protolytic elimination of HF from WOF4 + HCl to form WOClF3 in the gas phase; transition-state theory with Eckart tunneling on PBE0-D3(BJ)//ωB97X-D3(BJ) (remark: the same calculation in ωB97M-V missed its lab check on rates); decadic logarithm of the reaction rate constant in cm³ per molecule per second at 100 °C in the high-pressure limit -19.7; decadic logarithm of the reaction rate constant in cm³ per molecule per second at 200 °C in the high-pressure limit -18.3; decadic logarithm of the reaction rate constant in cm³ per molecule per second at 300 °C in the high-pressure limit -17.3; decadic logarithm of the reaction rate constant in cm³ per molecule per second at 400 °C in the high-pressure limit -16.7
gas-phase ligand-exchange reaction SiBr4 + AlH3 → SiHBr3 + AlH2Br; transition-state theory with Eckart tunneling on PBE0-D3(BJ)//ωB97X-D3(BJ) (remark: not checked against measurements; overstated, as the saddle lies below the reactants); decadic logarithm of the reaction rate constant in cm³ per molecule per second at 100 °C in the high-pressure limit -12.7; decadic logarithm of the reaction rate constant in cm³ per molecule per second at 200 °C in the high-pressure limit -12.9; decadic logarithm of the reaction rate constant in cm³ per molecule per second at 300 °C in the high-pressure limit -12.9; decadic logarithm of the reaction rate constant in cm³ per molecule per second at 400 °C in the high-pressure limit -12.9
gas-phase reaction Hf(MeCp)2(CH3)2 + Si(OH)2(OSiH3)2 → Hf(OSi(OH)(OSiH3)2)(MeCp)(CH3)2 + MeCpH, second reactant: a molecular model of a geminal silanol; surface modeled: silica; MeCpH: 1-methylcyclopentadiene; transition-state theory with Eckart tunneling on r2SCAN-D4//ωB97X-D3(BJ) (remark: not checked against measurements; part of the path wasn't followed, so the barrier may be higher); decadic logarithm of the reaction rate constant in cm³ per molecule per second at 100 °C in the high-pressure limit -21.3; decadic logarithm of the reaction rate constant in cm³ per molecule per second at 200 °C in the high-pressure limit -20.5; decadic logarithm of the reaction rate constant in cm³ per molecule per second at 300 °C in the high-pressure limit -20.0; decadic logarithm of the reaction rate constant in cm³ per molecule per second at 400 °C in the high-pressure limit -19.6
gas-phase reaction MoOF4 + C6H5OH → MoO(OC6H5)F3 + HF, second reactant: a molecular model of a phenolic hydroxyl; surface modeled: an oxidised carbon mask, or a resist; transition-state theory with Eckart tunneling on PBE0-D3(BJ)//ωB97X-D3(BJ) (remark: not checked against measurements); decadic logarithm of the reaction rate constant in cm³ per molecule per second at 100 °C in the high-pressure limit -17.9; decadic logarithm of the reaction rate constant in cm³ per molecule per second at 200 °C in the high-pressure limit -17.3; decadic logarithm of the reaction rate constant in cm³ per molecule per second at 300 °C in the high-pressure limit -16.9; decadic logarithm of the reaction rate constant in cm³ per molecule per second at 400 °C in the high-pressure limit -16.6